Within r2SCAN+rVV10 with HSE06 band edges, Si(111) (Fd-3m) with an YPO4(100) (I41/amd) overlayer is found to have a ΔE_v (YPO4 relative to Si) of -4.40 eV and a ΔE_c (YPO4 relative to Si) of 2.35 eV.
Within r2SCAN+rVV10 with HSE06 band edges, Zn2SnO4(001) (Imma) [spinel (100)] with a Li2Se(110) (Fm-3m) overlayer, fit 2 is found to have a ΔE_v (Li2Se relative to Zn2SnO4) of 1.11 eV and a ΔE_c (Li2Se relative to Zn2SnO4) of 1.98 eV.
the CsBr(110) (Pm-3m)/CsAu(110) (Pm-3m) interface was studied in r2SCAN+rVV10, where its W_sep equals 0.527 J/m2, its shortest nearest-neighbor distance across the interface equals 3.68 Å and its interfacial dipole energy equals 0.251 eV.
Within HSE06 with spin–orbit coupling, Sn0.03125Ge0.96875/Ge0.1875Si0.8125, (001) orientation, at the in-plane lattice constant of Si0.75Ge0.25 is found to have a ΔE_c (Ge0.1875Si0.8125 relative to Sn0.03125Ge0.96875) of -0.384 eV, a ΔE_v (Sn0.03125Ge0.96875 relative to Ge0.1875Si0.8125) of 0.899 eV, a calculated E_g(Sn0.03125Ge0.96875) of 0.493 eV and a calculated E_g(Ge0.1875Si0.8125) of 1.01 eV.
the Ti(0001) (P63/mmc)/Cs2O(0001) (R-3m) interface, fit 2 was studied in r2SCAN+rVV10 (remark: this method failed a lab check: work of separation), where its W_sep equals 0.468 J/m2.
Within r2SCAN meta-GGA, TiNi3PtAl (I4/mmm, no. 139) is found to have an E_f of -0.65 eV per atom.
Within G0W0 from r2SCAN (with r2SCAN's spin-orbit coupling added), Ba6Y2Ti4O17 (P63/mmc) is found to have a calculated G0W0+SOC direct band gap of 4.86 eV and a calculated difference between the direct and fundamental band gaps (G0W0+SOC) of 0.00 eV.
SiGe(110) (F-43m) with a CaF2(110) (Fm-3m) overlayer was studied in r2SCAN+rVV10 with HSE06 band edges, where its ΔE_v (CaF2 relative to SiGe) equals -6.88 eV and its ΔE_c (CaF2 relative to SiGe) equals 1.60 eV.
an Au(111) contact to 1L MoSe2 was studied in r2SCAN+rVV10, where its unrelaxed work of separation W_sep equals 0.672 J/m2, its monolayer–substrate separation equals 2.85 Å, its contact work function equals 5.24 eV and its sheet-induced vacuum level shift equals -0.685 eV.
the HoHg(111) (Pm-3m)/AlN(10-10) (P63mc) interface, fit 2 was studied in r2SCAN+rVV10, where its shortest nearest-neighbor distance across the interface equals 2.25 Å and its interfacial dipole energy equals 0.237 eV.
Within r2SCAN+rVV10, the Zn2SnO4(001) (Imma) [spinel (100)]/SiB3(100) (Imma) interface, fit 3 is found to have a W_sep of 4.61 J/m2, a shortest nearest-neighbor distance across the interface of 1.47 Å and an interfacial dipole energy of -1.38 eV.
the Y2C(0001) (R-3m)/Ti2AlC(0001) (P63/mmc) interface, fit 2 was studied in r2SCAN+rVV10, where its W_sep equals 2.87 J/m2, its shortest nearest-neighbor distance across the interface equals 3.11 Å and its work function difference (Y2C minus Ti2AlC) equals -0.880 eV.
NaSbO3/SrTiO3, (001) orientation, at the in-plane lattice constant of CaTiO3 was studied in a dielectric-dependent hybrid with spin–orbit coupling, where its ΔE_v (NaSbO3 relative to SrTiO3) equals -1.20 eV, its calculated E_g(NaSbO3) equals 3.93 eV and its calculated E_g(SrTiO3) equals 3.65 eV.
the SrTiO3(100) (Pm-3m)/RuS2(100) (Pa-3) interface was studied in r2SCAN+rVV10, where its W_sep equals 1.01 J/m2, its shortest nearest-neighbor distance across the interface equals 2.58 Å and its interfacial dipole energy equals 0.584 eV.
the K-ended KMgF3(001) (cubic perovskite structure)/Bi(0001) interface was studied in r2SCAN+rVV10, where its equilibrium interfacial distance d_0 equals 3.79 Å.
Within r2SCAN+rVV10, Ru(0001) on ZnF2(100) (rutile structure) is found to have an equilibrium interfacial distance d_0 of 1.99 Å.
Within r2SCAN with HSE06 band edges, Pt on SiGe(001) is found to have an E_c − E_F at the interface of 0.934 eV and an E_F − E_v at the interface of 0.100 eV.
Within r2SCAN+rVV10 with HSE06 band edges, Ba2ZnN2(110) (I4/mmm) with a MgF2(110) (P42/mnm) overlayer is found to have a ΔE_v (MgF2 relative to Ba2ZnN2) of -8.19 eV and a ΔE_c (MgF2 relative to Ba2ZnN2) of 0.258 eV.
Within G0W0 from r2SCAN, argutite (GeO2) is found to have a calculated G0W0 band gap of 4.40 eV. Experiment gives it a band gap of 4.68 eV (rutile).
R-3 ZnPtF6(11-20) on P42/mnm TiO2(100) was studied in r2SCAN+rVV10 with HSE06 band edges, where its ΔE_v (ZnPtF6 relative to TiO2) equals -1.28 eV and its ΔE_c (ZnPtF6 relative to TiO2) equals -0.385 eV.
Within r2SCAN+rVV10, the Sc5Si3(0001) (P63/mcm)/La2O3(01-11) (P-3m1) interface, fit 2 (remark: this method failed a lab check: work of separation) is found to have a W_sep of 1.48 J/m2.
Within DFT (PBEsol), the (10-10) surface of TaWCo6 (P-6m2) (no spin) is found to have a γ_surf of 3.25 J/m2.
the Pt2B(0001) (P63/mmc)/Bi4O7(110) (P-1) interface was studied in r2SCAN+rVV10, where its shortest nearest-neighbor distance across the interface equals 2.00 Å and its interfacial dipole energy equals 1.11 eV.
Within r2SCAN+rVV10, Pnma CaTiO3(100) on Ia-3 Y2O3(110) is found to have a W_sep of 1.35 J/m2, a shortest nearest-neighbor distance across the interface of 2.26 Å and an interfacial dipole energy of 0.440 eV.